Calculated properties

With PBEsol, we obtain for Cr3B4 (space group Immm) a shear modulus of 224 GPa and a Young's modulus of 544 GPa.
With HSE06, we obtain for sodium lanthanum oxide (space group R-3m) a formation energy of -2.68 eV per atom.
When BaFe2O4 (Cmc21) is measured, the Néel temperature is 900 K. Calculations on barium monoferrite (space group Cmc2_1) (transition: Néel) with HSE06 fit to orders, Monte Carlo yield a Néel temperature by the fit to orders in HSE06 of 684 K.
Calculations on PbSc3N2 (space group P6_3/mmc) with PBEsol yield a net magnetic moment of 0.00 μB per atom.